- NaAgAl2Se4 [I-4]: HSE06 (remark: doubtful: the cell and its end members may not have kept one structure) mixing energy relative to AgAlSe$_2$ and NaAlSe$_2$ in the I$\bar{4}$2d structure 10.30 meV/atom